compound & symmetry & theory & remark & formation energy per atom [eV/atom] & expt. \\
\hline
sodium thioarsenate & I-43m, cubic & r2SCAN+D4 & - & -0.97 & - \\
TaNb$_{2}$Au$_{6}$Ga$_{3}$ intermetallic & Cmmm, orthorhombic & MACE-MPA-0 (machine-learned potential) & - & -0.13 & - \\
Ti$_{4}$AlC$_{2}$Se & P-6m2, hexagonal & r2SCAN & - & -1.02 & - \\
Cd$_{5}$SnS$_{5}$Te & P3m1, trigonal & optB88-vdW & - & -0.54 & - \\
Hf$_{2}$AlN MAX phase & - & OFR2 & - & -1.22 & - \\
Hf2IrAg & P4/mmm & r2SCAN+D3(BJ)+SOC & - & -0.46 & - \\
Ta$_{3}$Nb$_{3}$CN$_{2}$ & P3m1, trigonal & r2SCAN & - & -0.85 & - \\
Ca4Co2NiPtN4 & Fmmm & MACE-MPA-0 (machine-learned potential) & - & -0.68 & - \\
Cd$_{6}$S$_{2}$Te$_{3}$Se & P1, triclinic & PBEsol & - & -0.48 & - \\
barium copper silver nitride Ba$_{2}$CuAgN & P4/mmm, tetragonal & SevenNet-0 (machine-learned potential) & - & -0.30 & - \\
Ag$_{5}$H$_{4}$F & C2/m, monoclinic & PBEsol & - & -0.02 & - \\
Li2TiO3 & Cmmm & PBEsol & - & -2.68 & Li2TiO3 (C2/c): formation enthalpy = -1670.7 kJ/mol (298.15 K) \\
CaZnSn intermetallic & F-43m, cubic & PBEsol & - & -0.49 & - \\
ordered Sc$_{2}$Hf$_{0.5}$Ti$_{0.5}$In$_{3}$ & I4/mmm, tetragonal & LDA & doubtful: it includes the strain energy of another functional's geometry & -0.41 & - \\
ordered In$_{0.75}$Ga$_{0.25}$ & Pm-3m, cubic & PET-OMAD-S (machine-learned potential) & - & 0.04 & - \\
Sc3Rh3Fe2CoCd3 & Imm2 & r2SCAN & doubtful: it relaxed to a cell whose proportions differ from the given one's by over 8% & -0.25 & - \\